Simulation summary

interstitial Na near the interface of SiO2 on Si3N4, 2.9 Å into the amorphous SiO2 from interface 2, bonded to 6 O at charge +1, Fermi level at the VBM of amorphous Si3N4, against bcc Na | HSE (remark: one site in one model; a hybrid's energy for a metal is a doubtful reference; not checked against measurements) | formation energy (q = +1): -3.51 eV
gaseous Hf(NH2), name: amidohafnium | ωB97X-D3(BJ) | charge on the Hf atom from Hirshfeld population analysis (HPA): 0.17 e | amido ligand charge (Hirshfeld): -0.17 e | Hirshfeld Nα − Nβ for the Hf atom: 0.99 | Hirshfeld ρ_spin(NH2): 0.01
NiCl2(10-14), reaction Ni(THF)* + 2 Cl* → Ni vacancy + NiCl2(THF)(g) at a top Ni atom (originally bonded to 5 Cl), 1.44 nm² cell | HSE06-D3(BJ)//r2SCAN+rVV10 (remark: not checked against measurements) | E_des of the etch product: 3.29 eV
rutile-based superlattice of TiO2 and SiO2 layered parallel to the (101) plane, 1 and 3 cation planes in turn, stress-free, space group P21, the ideal rutile cell's axes, single domain at 0 K and fixed strain | r2SCAN+rVV10 with PBEsol's Born charges and ε∞ (remark: this method missed its lab check; functionals disagree on how polar it is; the cell is polar, so this may be a frozen ferroelectric's response; undoped rutile TiO2 comes out much too soft) | directionally averaged static relative permittivity εr: 155 | ε⊥(ω = 0) normal to the layers: 18.7 | static εr (E ∥ a): 70.4 | static dielectric constant along b: 374 | static dielectric constant along c: 21.3
isolated Mn⁰–La⁰ atom pair, lowest electronic state found, relative to the separated-atom limit | scalar-relativistic CCSD(T) (remark: not checked against measurements) | interatomic potential energy U(r) at r = 0.4 Å: 4099.6 eV | interatomic potential energy U(r) at r = 0.45 Å: 2917.2 eV | interatomic potential energy U(r) at r = 0.5 Å: 2079.4 eV | interatomic potential energy U(r) at r = 0.6 Å: 1119.9 eV | interatomic potential energy U(r) at r = 0.7 Å: 653.9 eV | interatomic potential energy U(r) at r = 0.8 Å: 393.4 eV
K substituting for Ba at the 180° domain wall on (100) in tetragonal BaTiO3, under SrTiO3 epitaxial constraint on a and b, charge state -1, defect at (0, 0, 0) in paraelectric-cell coordinates, wall area per defect 65 Å², wall advancing as a flat plane | r2SCAN+rVV10 (remark: not checked against measurements) | Eb of the pristine domain wall (same wall area): 0.296 eV
crystalline Si3Ge (P-4m2) with 2.5×10²⁰ cm⁻³ of In impurities at 2.08% Ge-site occupancy, ordered alloy phase, periodic dopants in the neutral charge state, undoped r2SCAN lattice vectors, spin-orbit effects omitted | LAK on r2SCAN geometries (remark: not checked against measurements) | valence band maximum minus Fermi energy for the pristine crystal with an equal number of holes in the rigid-band picture: 0.143 eV | density of states at EF with the host bands unperturbed and EF shifted to give the same hole concentration: 2.9e+21 per eV per cm³
gas-phase dissociation nHexNH2⁺ → CH3CH2CH2CH2CH2CH2NH + H⁺, parent molecule: hexylamine | ωB97M-V//ωB97X-D3(BJ) (remark: not checked against measurements) | dissociation energy D_0: 9.14 eV
H–Si(110) (one Si–H bond per top-layer atom), surface Si atom (bonded to 3 Si, and to C of the adsorbate; 0.1 Å above the adsorbate-free surface's top heavy atom) beside reacted C2H4 (turned into C2H5 (with H from the slab, on Si)), at a coverage of 0.80/nm² | PBEsol ΔSCF on r2SCAN+rVV10 geometries (remark: other products may be lower) | binding energy Eb of the silicon 2p3/2 level with respect to the vacuum level of the surface without adsorbates (calibrated to one measured line): 104.15 eV | Si 2p3/2 core-level shift with respect to the substrate line: 0.12 eV
dehydrated a-SiO2 (strained, exposed Si sites, 1.4 free OH nm⁻²), surface O atom (bonded to Si, and to C of the adsorbate; 0.1 Å above the adsorbate-free surface's top heavy atom) beside reacted CO2 (inserted into a surface Si-O bond), at a coverage of 0.69/nm² | r2SCAN ΔSCF on r2SCAN+rVV10 geometries (remark: its lab check passed, but had no case like this; one small patch, and a learned potential made the glass; the surface is metastable, as it has a lower form; other products may be lower) | binding energy Eb of the oxygen 1s level with respect to the vacuum level of the surface without adsorbates (calibrated to one measured line): 538.97 eV | O 1s core-level shift with respect to the substrate line: 0.80 eV | O 1s initial-state shift vs. the substrate line: 0.56 eV | O 1s XPS shift due to final-state effects, measured from the substrate's own peak: 0.24 eV
Cl at the Σ13 (320)[001] symmetric tilt grain boundary in fcc Cu, areal solute density 1/0.69 nm⁻² | r²SCAN (remark: only its sign was checked against measurements) | Rice-Wang change in cleavage work per impurity atom (negative when embrittling), impurity left in place on cleavage: -2.64 eV | change in work of separation per unit area (solute left in its as-cleaved position): -0.61 J/m²
the gas-phase ion-pair formation e⁻ + PdO(OH) → PdO⁺ + OH⁻ + e⁻ | ωB97M-V//ωB97X-D3(BJ) (remark: not checked against measurements) | reaction threshold energy from thermochemistry at 0 K: 9.72 eV
otherwise H-covered Si(001)-2×1 with rebonded SB steps, reaction AsH3(g) → AsH2* + H* (dissociative adsorption) at two neighbouring rebonded atoms at a step's foot (bare Ge and bare Ge), 4.73 nm² cell | transition-state theory on RPBE//r2SCAN+rVV10 (remark: r2SCAN+rVV10 missed its lab check on barriers) | log10 of the rate constant in s⁻¹ from the adsorbed state at 400 °C: 11.0 | log10 of the rate constant in s⁻¹ from the adsorbed state at 600 °C: 11.2 | log10 of the rate constant in s⁻¹ from the adsorbed state at 800 °C: 11.4
reaction Hf(N(CH3)2)2* → Hf(N(CH3)2)* + N(CH3)2* on Si-terminated HfSi(210) (axes b < c < a) | r2SCAN+rVV10//rev-vdW-DF2 (remark: this method puts whole depositions too far uphill) | reaction energy for separately adsorbed reactants and products: 1.24 eV
zinc blende CdS (F-43m), interstitial Cr atom (Cr_i) | HSE (remark: a lower state may be missing; less sure for a partly filled d or f shell; this method missed its lab check) | transition level ε(2+/+) measured from the VBM: 1.12 eV | transition level ε(2+/+) measured down from the CBM: 0.99 eV
SiC (P63mc), 4H polytype, in compression along [10-10], other stresses relaxed | r²SCAN | true compressive stress at 0.8% compression: 4.06 GPa | true compressive stress at 2% compression: 10.3 GPa | true compressive stress at 4% compression: 20.9 GPa | true compressive stress at 6% compression: 31.8 GPa | true compressive stress at 8% compression: 42.6 GPa | true compressive stress at 10% compression: 53.4 GPa
SiHI3(a) → SiI3(a) + H(a) on the Si-terminated (10-12) face of TaSi2 | r2SCAN+rVV10//rev-vdW-DF2 (remark: the same calculation in rev-vdW-DF2 missed its lab check) | ETS − EIS, with the adsorbed reactant as initial state: 0.17 eV | Ea,app (from the gas-phase reactant): -0.47 eV
Si2Ti (Fddd), freestanding [100]-oriented nanowire, 0.75 nm in diameter,, a < b < c setting, 15 atoms per wire unit cell, composition Ti5Si10, T = 300 K, transport along the wire axis | PBEsol on rescaled r2SCAN geometries (remark: not checked against measurements; partly reconstructed from the ideal cut) | ballistic conductance for a Fermi level shift of -0.2 eV: 2.31 G₀ | ballistic conductance for a Fermi level shift of -0.1 eV: 2.56 G₀ | ballistic conductance for a Fermi level shift of +0.1 eV: 1.30 G₀ | ballistic conductance for a Fermi level shift of +0.2 eV: 1.47 G₀
beta-Ga2O3 (C2/m), Si on Ga's site, tetrahedral Ga site, charge +1, no free-carrier scattering, 1e20 defects/cm³, averaged over directions | HSE06 (partly with r2SCAN force constants) + T-matrix and Boltzmann transport (remark: the same calculation in r2SCAN missed its lab check on dopants that give free carriers; the defect's scattering is probably a little low) | phonon thermal conductivity at 300 K with mean free paths limited to 20 nm by boundary scattering: 5.10 W/mK | phonon thermal conductivity at 300 K with mean free paths limited to 100 nm by boundary scattering: 7.97 W/mK | phonon thermal conductivity at 300 K with mean free paths limited to 1000 nm by boundary scattering: 12.0 W/mK
CH3CH(CH3)NCHCHNC(CH2)CH3 adsorbed on Ni-terminated δ-Ni2Si(100) (axes b < a < c) | rev-vdW-DF2 | ΔZPVE on adsorption: 0.03 eV | net charge of the adsorbed species by Bader analysis: -1.02 e | work function shift on adsorption at 1 adsorbate per 1.57 nm²: -0.95 eV | highest-frequency harmonic mode of the adsorbate: 3110 cm⁻¹
Cu/Cu(1 ML)/Ta(110) with the overlayer pseudomorphic, single adatom | r2SCAN+rVV10 (remark: this method missed its lab check on metal adatoms; probably depends on the cell's size; the added element's arrangement is assumed; one such structure, met by chance) | adsorption energy from the isolated gas-phase atom, surface-incorporated or rearranged configuration: -4.099 eV
the reaction CH3C(C)C(CC)CHCHCC* → CH3C(C)C(C)CHCHCC* + C* on Ru(0001) | rev-vdW-DF2 (remark: not checked against measurements) | reaction energy for separately adsorbed reactants and products: -0.53 eV
Σ21 (4-21)[11-2] symmetric tilt grain boundary in rock-salt MgO | r²SCAN (remark: from thin grains and few k-points, so it can be tenths of an eV off) | EHO − E_VBM(bulk): 0.10 eV | E_LUL − E_CBM,bulk: -1.55 eV
(31-41) twin plane in WC-type WC | GGA-PBEsol (remark: not checked against measurements) | grain boundary energy: 3.724 J/m²